First-principles data

At the r2SCAN level, Co1 O2 S2 Sr2 Zn1 [No. 156] shows an electrons per atom (filled shells, Zn 3d) of 10, a band centre from the valence band top (filled shells, Zn 3d) of -6.47 eV, an electrons per atom (filled shells, Co 3d) of 7.4, a band centre from the valence band top (filled shells, Co 3d) of -2.29 eV, an electrons per atom (filled shells, O 2p) of 5.3 and a band centre from the valence band top (filled shells, O 2p) of -2.57 eV.
At the r2SCAN level, Ge2 Pt1 Sr1 [No. 166] shows a nearest neighbours (Pt–Ge) of 2.57 Å and a nearest neighbours (Sr–Ge) of 3.16 Å.
According to r2SCAN+rVV10, Ca1 Cl5 Cs1 Tl2 [No. 71] has a field gradient Vzz (Ca) of 0.75 ×10²¹ V/m², a field gradient's asymmetry (Ca) of 0.74, a quadrupole coupling size (Ca) of 0.738 MHz and a highest NQR line (Ca) of 0.149 MHz.
At the HSE06 level, K1 P2 Sb1 Se6 [No. 4] shows a calculated least direct gap of 2.62 eV, a calculated band gap with spin-orbit coupling of 2.48 eV and a calculated least direct gap with spin-orbit coupling of 2.58 eV.
At the r2SCAN level, Ni1 O6 Po1 Sr2 [No. 12] shows a Neel temperature of 106 K, a mean field temperature of 172 K, a Curie Weiss temperature of -267 K, a magnon bandwidth of 72 meV and a fastest magnon speed of 44 km/s.
According to r2SCAN+U, Ca1 Fe3 O5 [No. 63] has a bulk over shear modulus of 2.12, a longitudinal sound speed of 7.48 km/s, a transverse sound speed of 4.02 km/s, a mean sound speed of 4.49 km/s, a Debye temperature of 607 K and a minimum lattice thermal conductivity of 1.8 W/(m K).
According to r2SCAN, Al3 Au7 Ca2 [No. 10] has an energy of formation of -0.6 eV/atom.
According to r2SCAN, Y2Cu2Ga [Immm] has an energy of formation of -0.4 eV/atom.
At the r2SCAN+U level, Fe1 K3 O9 Os2 [No. 164] shows a resistivity times mean free path along worst axis of 365 ×10⁻¹⁶ Ω m².
At the r2SCAN level, B4 Co11 Dy3 [No. 191] shows a nearest neighbours (Co–B) of 2.04 Å, a nearest neighbours (Co–Co) of 2.41 Å and a nearest neighbours (Dy–Co) of 2.87 Å.
According to r2SCAN shifted to the HSE06 gap, Gd4N2Se3 [C2/m] has a refractive index at long wavelengths of 2.53, an electronic permittivity of 6.40, a refractive index at 589 nm of 2.72, a birefringence at long wavelengths of 0.065, a birefringence at 589 nm of 0.105 and an onset of direct absorption at 1 per μm of 2.85 eV.
According to r2SCAN, Ir3 Si2 Zr1 [No. 12] has a reflectance (450 nm) of 48 %, a reflectance (550 nm) of 49 %, a reflectance (633 nm) of 48 % and a reflectance (650 nm) of 49 %.